Computed values

| compound | space group | functional | hole effective mass mh* harmonically averaged over directions [m0] | Voigt–Reuss–Hill shear modulus [GPa] | Young's modulus E in the Hill approximation [GPa] | highest Gamma-point phonon wavenumber of the calculated cell [cm⁻¹] | Poisson's ratio (Hill) | longitudinal acoustic velocity (polycrystalline average) [km/s] |
|---|---|---|---|---|---|---|---|---|
| KNaLi4Ag2I8 | Cm | r²SCAN | 1.875 | 2.51 | 7.12 | 311.4 | 0.420 | 2.234 |